Calculated properties

Within r2SCAN molecular dynamics, the gallium recoil atom in GaP (gallium phosphide) (space group F-43m, no. 216) (4-fold coordinated by P, 144 atoms in the cell, 0 K, knock-on direction ≈3° from [100] and 53° from an outward bond vector, P atom 4.2 Å ahead and 1.8 Å off that line) is found to have a greatest kinetic energy of any other atom (after a recoil of 18.8 eV) of 3.4 eV and a greatest kinetic energy of any other atom (after a recoil of 20.6 eV) of 4.7 eV.
Within r²SCAN, an In atom (bonded to 6 O at 2.07 to 2.33 Å) in a-InGaO (In:Ga = 1:1) (pristine, quenched model 7) (remark: such values missed their lab check, which had only other elements; a learned potential made the glass) is found to have a quadrupole coupling C_Q of ¹¹⁵In of 133 MHz and a field-gradient asymmetry η of 0.77.
Within HSE06, an added N atom (bonded to 3 Ge at 1.91 to 1.92 Å; 1.2 Å into the Ge from the interface) at a Ge dangling bond (backed by three Ge) with N in place of the Ge (charge -1; spin moment 1 μB; 1.2 Å into the Ge from the interface) in a stack of Ge(001) with an overlayer of Al2O3 (remark: one small model of the interface) is found to have an intrinsic-atomic-orbital (IAO) charge of N (ground state) of -0.84 e.
Within harmonic transition-state theory on RPBE//rev-vdW-DF2, decomposition of Si3H8* to SiH3SiHSiH3* + H* on Ni/Si-terminated NiSi(111) preloaded with 1.9 (EtCp)/nm² (supercell area of 1.54 nm²) (remark: the reactant is unbound in this method, so this means little) is found to have a log10 of the forward rate constant in s⁻¹ (200 °C) of 11.7, a log10 of the forward rate constant in s⁻¹ (300 °C) of 11.8 and a log10 of the forward rate constant in s⁻¹ (400 °C) of 11.9.
CC(O)O(ads) on Pt(111) was studied in rev-vdW-DF2, where its shortest bond from adsorbate C to surface Pt equals 1.96 Å, its shortest bond from adsorbate O to surface Pt equals 2.12 Å, its C-C bond length within the adsorbate equals 1.52 Å and its longest C-O bond length within the adsorbate equals 1.33 Å.
Within HSE06 on r2SCAN+rVV10 geometries, layered hexagonal ZnO, held flat, with Ti substituted on 4.17% of cation sites and 4.17% of cation sites left vacant for charge compensation (fully relaxed, single Zn44Ti2O48 SQS) (remark: not checked against measurements) is found to have a highest filled level relative to the wurtzite phase's (aligned at the anions) of -0.27 eV and a lowest empty level relative to the wurtzite phase's (aligned at the anions) of 0.05 eV.
Within a mean-field microkinetic model on r2SCAN+rVV10//rev-vdW-DF2 (worse than guessing on published processes), thermal ALD cycle RuF5/purge/NH3/purge/H2/purge for Ru growth on Ru(0001) (doses: 10 Pa for 2 s then 100 Pa for 10 s then 100 Pa for 10 s, with 5 s purges) (remark: this model missed its lab check; self-limited growth; the outcome rests on a by-product's vapour pressure, which is very unsure) is found to have a net Ru growth per cycle (200 °C) of 3.8 atoms/nm².
an M-phase (P21/c) ZrO2 (-111) film with 6 layers of metal ions and vacuum on both sides (with 2 H2O taken up on each face, doped with 1 Ti for Zr per 44 Å² cell, dopants in the second cation layer) was studied in r2SCAN+rVV10 (remark: not checked against measurements), where its mean effective coordination number of Ti equals 5.9, its mean bond length of Ti equals 2.012 Å, its mean Bader charge of Ti equals 2.35 e and its mean change in the bond vectors far from the dopants equals 0.01 Å.